Calculated properties

We ran HSE on NaLi2InBr6 in R3 and found that its calculated E$_g$ (direct) is 3.88 eV, its calculated band-gap energy (incl. SOC) is 3.71 eV and its calculated direct band gap with SOC is 3.72 eV. When triclinic C$_{22}$H$_{24}$Cd$_2$N$_{10}$O$_{12}$S$_2$ in P$\bar{1}$ is calculated with HSE, the calculated E$_g$ (direct) is 4.53 eV and the calculated band-gap energy (incl. SOC) is 4.53 eV. We ran HSE on RbBi3S5 in Pnma and found that its calculated E$_g$ (direct) is 2.04 eV, its calculated band-gap energy (incl. SOC) is 1.59 eV and its calculated direct band gap with SOC is 1.67 eV. When monoclinic silicon pyrophosphate in P2$_1$/c is calculated with HSE, the calculated E$_g$ (direct) is 8.24 eV and the calculated band-gap energy (incl. SOC) is 8.24 eV.